MACE-MPA-0 (machine-learned potential) predicts that Cs2CoSe2 (space group Ibam, orthorhombic) (remark: not the ground state) has a volume of 36.5 Å³ per atom.

MACE-MPA-0 (machine-learned potential) predicts that LuYTa2O8 (space group P2, monoclinic) (remark: without LO-TO splitting) has a highest zone-center phonon frequency of 783 cm⁻¹.

PBEsol gives Cu3O2Se (space group P-6m2, hexagonal) (at 2.5 GPa) (remark: doubtful) a density of states within about 0.4 eV of the Fermi level of 0.510 states/eV per atom.

GW (G0W0@PBE) predicts that InScNP (space group P3m1, trigonal) (+1.5% (0001) biaxial strain) has a calculated band gap of 1.95 eV.

rev-vdW-DF2 predicts that PbSiCSn (space group P3m1, trigonal) (at 8 GPa) has a change in volume of -8.760 %.

PBE gives Mg2CdHgTe4 (space group Cm, monoclinic) a hole mass (harmonic mean over directions) of 0.248 m_e.

LDA predicts that NbSSe (space group P-6m2) (P-6m2 order with 5% unlike pairs) (remark: doubtful) has a density of states within about 0.4 eV of the Fermi level of 0.704 states/eV per atom.

PBE predicts that tetragonal PbTiO3 (uniaxial strain ε = +1.5% along [100]) has a calculated band gap of 1.95 eV.

HSEsol gives Ge3Si5 (space group Cmm2) a calculated band gap of 0.88 eV.

PBE+D3(BJ) gives α-SnO (space group P4/nmm, tetragonal) (+3% (001) biaxial strain) (remark: doubtful) a lattice constant c of 4.640 Å and a strain normal to the (001) plane of -2.274 %. Experimentally, unstrained SnO (litharge type (B10), P4/nmm) has c = 4.816 Å.

PBE predicts that InAlSb2 (space group R3m) (+2.25% shear strain between [11-20] and [0001]) has a mean distance to the nearest neighbour of 2.736 Å, a shortest distance from Al to its first shell of neighbours of 2.692 Å and a longest distance from Al to its first shell of neighbours of 2.758 Å.

PBEsol gives CuCrO2 (space group C2/m) a lattice constant a of 4.931 Å, a lattice constant b of 2.959 Å, a lattice constant c of 5.962 Å, a density of 5.835 g/cm³, a mean distance to the nearest neighbour of 1.872 Å and a β of the conventional cell of 105.1 °.